DFT results

Co(NO) adsorbed on Co/Si-terminated CoSi2(110) was studied in RPBE//rev-vdW-DF2 (remark: the same calculation in rev-vdW-DF2 missed its lab check), where its formation energy w.r.t. Co(s) + NH3(g) + H2O(g) + H2(g) equals 1.91 eV.
NH* on Al/Ir-terminated IrAl(110) was studied in optB88-vdW//rev-vdW-DF2 (remark: the same calculation in rev-vdW-DF2 missed its lab check), where its formation energy relative to NH3(g) and H2(g) equals -0.20 eV.
an N vacancy near the interface of Si3N4 on Si(001) (4.3 Å into the amorphous Si3N4 from interface 2, at a site bonded to 3 Si, Fermi level at the VBM of Si, against N2 molecules) was studied in HISS (remark: one site in one model; not checked against measurements), where its E_f (q = +1) equals 4.62 eV, its E_f (q = 0) equals 5.44 eV and its E_f (q = -1) equals 7.23 eV.
Within DFT (r2SCAN), F on O's site in amorphous InGaZnO4 of low density (5.24 g/cm³) (at an O site originally bonded to Zn at 1.86 Å, Zn at 1.89 Å, In at 2.05 Å, Fermi level at the conduction band minimum, against ½F2 and ½O2) (remark: a learned potential made the glass; not checked against measurements; one site in one model) is found to have an E_f (q = +1) of -1.15 eV.
CHCHCHC surface species on an Al3Ti(110) slab with aluminum termination was studied in rev-vdW-DF2 (remark: this method missed its lab check), where its formation energy relative to CH4(g) and H2(g) equals 4.52 eV.
Within optB88-vdW//rev-vdW-DF2, cyclo-CH(SiCl)CHCHCHCH adsorbed on the Co/Si-terminated CoSi(100) surface (remark: the same calculation in rev-vdW-DF2 missed its lab check) is found to have a formation energy relative to HCl(g), SiH4(g), CH4(g) and H2(g) of 3.15 eV.
Within optB88-vdW//rev-vdW-DF2, SiH2I* on Si/Ti-terminated Ti5Si3(0001) (remark: the same calculation in rev-vdW-DF2 missed its lab check; the program warned about an electronic state) is found to have an E_f [SiH4(g)/HI(g)/H2(g) reference] of -3.20 eV.
Within r2SCAN+rVV10//rev-vdW-DF2, cyclo-C(C)CHCHC(CC)CHCH adsorbed on Ru(0001) (remark: the same calculation in rev-vdW-DF2 missed its lab check) is found to have a formation energy relative to CH4(g) and H2(g) of 10.06 eV.